| Crystal | Case | Functional | Remark | Result |
|---|---|---|---|---|
| Al(C2H5)3 + SiH4 → Al(C2H5)2(SiH3) + C2H6 (silylation, gas phase) | - | ωB97M-V//ωB97X-D3(BJ) | not checked against measurements | Δ_rH(298 K) -6.9 kJ mol⁻¹; reaction Gibbs free energy (T = 100 °C, p = 1 bar) -15.1 kJ mol⁻¹; reaction Gibbs free energy (T = 200 °C, p = 1 bar) -17.3 kJ mol⁻¹; reaction Gibbs free energy (T = 300 °C, p = 1 bar) -19.4 kJ mol⁻¹; reaction Gibbs free energy (T = 400 °C, p = 1 bar) -21.5 kJ mol⁻¹ |
| gas-phase abstraction Ru(CH2CHCHCH2)(PhEt) + Cl → Ru(cyclo[C(CHCH3)CHCHCHCHCH])(CH2CHCHCH2) + HCl | PhEt: ethylbenzene | ωB97M-V//ωB97X-D3(BJ) | this method missed its lab check on transition metals' reaction enthalpies | Δ_rH(298 K) -53.8 kJ mol⁻¹; reaction Gibbs free energy (T = 100 °C, p = 1 bar) -64.4 kJ mol⁻¹; reaction Gibbs free energy (T = 200 °C, p = 1 bar) -67.6 kJ mol⁻¹; reaction Gibbs free energy (T = 300 °C, p = 1 bar) -71.0 kJ mol⁻¹; reaction Gibbs free energy (T = 400 °C, p = 1 bar) -74.4 kJ mol⁻¹ |
| gas-phase reaction Si2Cl6 + NH3 → SiCl3(NH2) + SiHCl3 | - | CCSD(T)//PBE0-D3(BJ) | not checked against measurements | ΔH_rxn at 298 K -76.3 kJ mol⁻¹ |
| the gas-phase reaction Al(CH2CHCH2)(C2H5)2 → Al(C2H5)2 + CH2CHCH2 | - | optB88-vdW//PBE0-D3(BJ) | not checked against measurements | Δ_rH(298 K) 268.4 kJ mol⁻¹ |
| gas-phase activation of NH3 by Rh(acac)(CO) to give the oxidative-addition product RhH(acac)(NH2)(CO) | acac: acetylacetonate | PBE0-D3(BJ)//ωB97X-D3(BJ) | the same calculation in ωB97M-V missed its lab check on transition metals' reaction enthalpies; a species has a lower, rearranged form | Δ_rH(298 K) -33.6 kJ mol⁻¹ |
| reaction of Ir(CH2CHCH2)(CO)3 with HCOOH to form Ir(HCOO)(CO)3 and CH3CHCH2 in the gas phase | - | CCSD(T)//ωB97X-D3(BJ) | the same calculation in ωB97M-V missed its lab check on transition metals' reaction enthalpies | Δ_rH(298 K) -7.8 kJ mol⁻¹ |
| the gas-phase ligand exchange MoBr4 + AlH(CH3)2 → MoHBr3 + Al(CH3)2Br | - | PW6B95-D3(BJ)//ωB97X-D3(BJ) | not checked against measurements | Δ_rH(298 K) -46.9 kJ mol⁻¹ |
| gas-phase reaction Mo(OiPr)5 → MoH(OiPr)4 + Me2CO | - | r2SCAN-D4//PBE0-D3(BJ) | not checked against measurements | ΔH_rxn at 298 K 169.6 kJ mol⁻¹ |
| gas-phase reaction NbBr5 + H2O → NbBr4(OH) + HBr | - | r2SCAN-D4//PBE0-D3(BJ) | not checked against measurements | ΔH_rxn at 298 K 2.6 kJ mol⁻¹ |
| IrF6 + SiCl3 → IrF5 + SiCl3F (abstraction, gas phase) | - | r2SCAN-D4//ωB97X-D3(BJ) | the same calculation in ωB97M-V missed its lab check on transition metals' reaction enthalpies; a ground state's spin is unsure; strong spin-orbit coupling is left out | Δ_rH(298 K) -239.5 kJ mol⁻¹ |
| WOCl4 + SiH4 → WH(SiH3O)Cl4 (addition, gas phase) | - | CCSD(T)//ωB97X-D3(BJ) | not checked against measurements | Δ_rH(298 K) 16.6 kJ mol⁻¹ |
| gas-phase reaction SiCl4 → SiCl3 + Cl | - | RPBE//PBE0-D3(BJ) | - | Δ_rH(298 K) 405.8 kJ mol⁻¹ |
| gas-phase reaction Mo(CO)5 + B(OH)(OSiH3)2 → MoH(OB(OSiH3)2)(CO)5 | second reactant: a molecular model of boron's hydroxyl; surface modeled: silica | ωB97M-V//ωB97X-D3(BJ) | not checked against measurements; the product's new H bridges the metal and a ligand's carbon | Δ_rH(298 K) 12.2 kJ mol⁻¹; reaction Gibbs free energy (T = 100 °C, p = 1 bar) 78.4 kJ mol⁻¹; reaction Gibbs free energy (T = 200 °C, p = 1 bar) 97.1 kJ mol⁻¹; reaction Gibbs free energy (T = 300 °C, p = 1 bar) 115.6 kJ mol⁻¹; reaction Gibbs free energy (T = 400 °C, p = 1 bar) 134.1 kJ mol⁻¹ |
| gas-phase reaction Mo(CH2CHCH2)4 → Mo(CH2CHCH2)3 + CH2CHCH2 | - | ωB97M-V//PBE0-D3(BJ) | not checked against measurements; unsure, as CCSD(T) disagrees | Δ_rH(298 K) 197.2 kJ mol⁻¹ |
| gas-phase reaction PhMe → cyclo[CCHCHCHCHCH] + CH3 | - | ωB97M-V//PBE0-D3(BJ) | not checked against measurements | Δ_rH(298 K) 436.5 kJ mol⁻¹ |
| PtCl2(CO) + N2H4 → Pt(NH2)2Cl2(CO) (gas phase, oxidative addition) | - | CCSD(T)//ωB97X-D3(BJ) | the same calculation in ωB97M-V missed its lab check on transition metals' reaction enthalpies | Δ_rH(298 K) -51.8 kJ mol⁻¹ |
| gas-phase reaction SiH3OC(CF3)(CHC(CF3)(O)) → SiH3OC(CF3)(CHCO) + CF3 | - | rev-vdW-DF2//PBE0-D3(BJ) | not checked against measurements | Δ_rH(298 K) 318.5 kJ mol⁻¹ |
| gas-phase reaction RhCl(CO)2 → RhCl(CO) + CO | - | ωB97M(2)//PBE0-D3(BJ) | not checked against measurements; spin-orbit coupling is treated only roughly | Δ_rH(298 K) 206.9 kJ mol⁻¹ |
| gas-phase reaction Ru(cyclo[CHCHCHCHN])(EtCp) + Si(OH)4 → Ru(cyclo[CHCHCHCHN])(OSi(OH)3) + EtCpH | second reactant: a molecular model of a silanol, in a model with no Si-H; surface modeled: silica; EtCpH: 1-ethylcyclopentadiene | ωB97M-V//ωB97X-D3(BJ) | not checked against measurements; the new group bends back onto the metal, which a surface may not allow | Δ_rH(298 K) 232.0 kJ mol⁻¹; reaction Gibbs free energy (T = 100 °C, p = 1 bar) 225.0 kJ mol⁻¹; reaction Gibbs free energy (T = 200 °C, p = 1 bar) 223.7 kJ mol⁻¹; reaction Gibbs free energy (T = 300 °C, p = 1 bar) 222.5 kJ mol⁻¹; reaction Gibbs free energy (T = 400 °C, p = 1 bar) 221.5 kJ mol⁻¹ |
| MoO2Cl2 + HCHO → Mo(HCOO)(OH)Cl2 (addition, gas phase) | - | CCSD(T)//ωB97X-D3(BJ) | not checked against measurements | Δ_rH(298 K) -6.5 kJ mol⁻¹ |
| the gas-phase reaction CH3NCH2 → CH2NCH2 + H | - | CCSD(T)//PBE0-D3(BJ) | not checked against measurements | Δ_rH(298 K) 369.6 kJ mol⁻¹ |
| gas-phase reaction HfCpCl3 + Si(OH)(CH3)(OSiH3)2 → Hf(OSi(CH3)(OSiH3)2)CpCl2 + HCl | second reactant: a molecular model of a silanol beside a methyl; surface modeled: a low-k organosilicate | ωB97M-V//ωB97X-D3(BJ) | not checked against measurements | Δ_rH(298 K) -14.4 kJ mol⁻¹; reaction Gibbs free energy (T = 100 °C, p = 1 bar) 10.8 kJ mol⁻¹; reaction Gibbs free energy (T = 200 °C, p = 1 bar) 18.2 kJ mol⁻¹; reaction Gibbs free energy (T = 300 °C, p = 1 bar) 25.7 kJ mol⁻¹; reaction Gibbs free energy (T = 400 °C, p = 1 bar) 33.2 kJ mol⁻¹ |
| gas-phase reaction Sc(nPr)3 → ScH(nPr)2 + propene | - | r2SCAN-D4//PBE0-D3(BJ) | not checked against measurements | ΔH_rxn at 298 K 112.9 kJ mol⁻¹ |
| gas-phase reaction Rh(CH2CHCHCH2)Cp → Rh(CH2CHCHCH2) + Cp | - | r2SCAN-D4//PBE0-D3(BJ) | not checked against measurements | Δ_rH(298 K) 433.1 kJ mol⁻¹ |
| the gas-phase reaction Pt(CH3)3Cp → Pt(CH3)Cp + C2H6 | - | ωB97M-V//PBE0-D3(BJ) | not checked against measurements; a ground state's spin is unsure | Δ_rH(298 K) 93.9 kJ mol⁻¹ |
| the gas-phase reaction Ge(NMe2)4 → GeH(NMe2)3 + MeN=CH2 | - | ωB97M-V//PBE0-D3(BJ) | not checked against measurements | ΔH_rxn at 298 K 115.7 kJ mol⁻¹; reaction Gibbs free energy at 298 K and 1 bar 58 kJ mol⁻¹; reaction Gibbs free energy at 500 K and 1 bar 19 kJ mol⁻¹; reaction Gibbs free energy at 700 K and 1 bar -21 kJ mol⁻¹ |
| gas-phase reaction CH3CH(CH3)NCCHNC(CH3)CH3 → CH3C(CH3)NCHCN + CH3CHCH3 | - | rev-vdW-DF2//PBE0-D3(BJ) | not checked against measurements | Δ_rH(298 K) 190.4 kJ mol⁻¹ |
| gas-phase reaction Ti(C5Me5)(OMe)3 + NH3 → Ti(NH2)(OMe)3 + C5Me5H | - | r2SCAN-D4//PBE0-D3(BJ) | not checked against measurements | ΔH_rxn at 298 K 72.7 kJ mol⁻¹ |
| the gas-phase reaction AsH2(NiPr2) → AsH3 + iPrN=CMe2 | - | PBE0-D3(BJ) | not checked against measurements | ΔH_rxn at 298 K 33.0 kJ mol⁻¹; ΔrS(298 K, 1 bar) 173 J/(mol K) |
| gas-phase reaction Al(NEt2)3 + NH3 → Al(NH2)(NEt2)2 + HNEt2 | - | ωB97M(2)//PBE0-D3(BJ) | not checked against measurements | ΔH_rxn at 298 K -4.1 kJ mol⁻¹ |
| gas-phase reaction SiCl3N(CH3)2 → SiCl3N(CH2)(CH3) + H | - | optB88-vdW//PBE0-D3(BJ) | not checked against measurements | Δ_rH(298 K) 381.5 kJ mol⁻¹ |
| Rh(acac)(cod) + H2 → RhH2(acac)(cod) (oxidative addition, gas phase) | acac: acetylacetonate, cod: 1,5-cyclooctadiene | ωB97M-V//ωB97X-D3(BJ) | this method missed its lab check on transition metals' reaction enthalpies; a species has a lower, rearranged form | Δ_rH(298 K) 50.2 kJ mol⁻¹; reaction Gibbs free energy (T = 100 °C, p = 1 bar) 91.4 kJ mol⁻¹; reaction Gibbs free energy (T = 200 °C, p = 1 bar) 103.1 kJ mol⁻¹; reaction Gibbs free energy (T = 300 °C, p = 1 bar) 114.9 kJ mol⁻¹; reaction Gibbs free energy (T = 400 °C, p = 1 bar) 126.9 kJ mol⁻¹ |